Calculations on an Al<sub>Ga</sub><sup>×</sup> center in ordered SrGa<sub>0.5</sub>Al<sub>3.5</sub> (P-4m2) (40-atom cell) with BEEF-vdW yield a density of states within about 0.4 eV of the Fermi energy of 0.268 states/eV per atom.
With PET-OMat-S (machine-learned potential), we obtain for TiCo2Al2 (R3m) a C<sub>11</sub> of 188.5 GPa, a C<sub>12</sub> of 66.49 GPa, a C<sub>13</sub> of 92.79 GPa, a C<sub>33</sub> of 250.8 GPa and a C<sub>44</sub> of 29.88 GPa.
Calculations on Pt<sub>4</sub>PdNi<sub>5</sub> (P4/mmm) with PBEsol (remark: without LO-TO splitting) yield an ω<sub>max</sub>(Γ) of 252 1/cm.
With rVV10, we obtain for Mo3WReS9Te (Cm) a calculated E<sub>gap</sub> of 0.00 eV.
Calculations on HfTiSnSe3S3 (Cm) with rev-vdW-DF2 yield a formation energy from the elements of -1.03 eV per atom.
Calculations on Hf3TiSe8 (P1) with PBEsol yield a mean atomic volume of 21.5 Å^3/atom.
With N12, we obtain for Sr<sub>2</sub>MnReSi<sub>2</sub> (P-4m2) (remark: doubtful: the cell and its end members may not have kept one structure) a SrMnSi–SrReSi mixing energy (P4/nmm endmembers as reference) of -13.52 meV per atom.
Calculations on a Pd<sub>Al</sub> center in β1-Cu<sub>3</sub>Al (Fm-3m) (25% Pd) with SCAN yield a density of states within about 0.4 eV of the Fermi energy of 0.298 states/eV per atom.
Calculations on a Sn<sub>Ge</sub><sup>×</sup> center (site 1 of 12) in SnGe<sub>12</sub>Si (R3m) (42-atom cell, from the pure elements) with PBEsol (remark: doubtful: it relaxed to a cell whose proportions differ from the given one's by over 8%) yield a formation energy E<sub>f</sub> of 0.48 eV.
Calculations on a Re<sub>Cd</sub> center in stannite Cu<sub>2</sub>CdGeTe<sub>4</sub> (1 in 4) with HSE06 (remark: doubtful: it includes the strain energy of another functional's geometry) yield a ΔE<sub>sub</sub> of 3.96 eV.
Calculations on ScZrFeSi<sub>2</sub> (C2/m) with r2SCAN yield a ρ of 5.172 g cm⁻³, a mean distance to the closest neighbouring atom of 2.455 Å, a cell length a of 9.836 Å, a cell parameter along the b axis of 3.911 Å, a unit-cell edge length c of 9.475 Å and a β (conventional cell) of 119.0 degrees.
With HSE06, we obtain for LaRhIn (P-62m) (remark: doubtful: it includes the strain energy of another functional's geometry) a formation energy from the elements of -0.88 eV per atom.
With r2SCAN+rVV10, we obtain for a Vac<sub>Se</sub><sup>×</sup> center (next to 1 Mo and 2 V) in MoVSe<sub>4</sub> (Pmma) (24-atom cell) (remark: doubtful) a density of states within about 0.4 eV of the Fermi energy of 0.387 states/eV per atom, a spin polarisation of the electronic states near the Fermi level of 2.73 %, a total magnetic moment per cell of 3.34 μB and a largest local magnetic moment (spin contribution) of 1.232 μB.
Calculations on ordered Hf<sub>0.5</sub>Zr<sub>0.5</sub>S<sub>0.5</sub>Se<sub>1.5</sub> (Cm) with mBEEF (remark: doubtful: it includes the strain energy of another functional's geometry) yield a formation energy from the elements of -1.50 eV per atom.
Calculations on the ordered Mg<sub>0.4</sub>Cd<sub>0.6</sub>S(11-20) surface (R-3m) (7.5 Å film) with HSE06 yield an ionization potential (IP) of 5.75 eV.
Calculations on the (010) surface of KGeF2Cl (P21/m) (11.7 Å film) with r2SCAN yield a surface energy per unit area of 0.16 J m⁻².